## Ir6ZnGa5 (space group No. 65)
r2SCAN meta-GGA results
formation energy: -0.45 eV per atom